First-principles data

Task: estimate the r2SCAN meta-GGA result for Cr3C (Pnma).
Answer: average net Bader charge per Cr atom 0.55 e and average net Bader charge per C atom -1.66 e

Q: What does r2SCAN meta-GGA give for skutterudite Co2Ge3Te3 (R-3)?
A: The average net Bader charge per Co atom is -0.10 e, the average net Bader charge per Ge atom is 0.28 e and the average net Bader charge per Te atom is -0.22 e.

Q: What does r2SCAN+rVV10 give for Ba12Pd5Pt (C2/m)?
A: The average net Bader charge per Ba atom is 0.82 e, the average net Bader charge per Pd atom is -1.62 e and the average net Bader charge per Pt atom is -1.77 e.

Task: estimate the r2SCAN meta-GGA result for AlO6TaTi (P-31c).
Answer: average net Bader charge per Al atom 2.59 e, average net Bader charge per Ti atom 2.36 e, average net Bader charge per Ta atom 3.10 e and average net Bader charge per O atom -1.34 e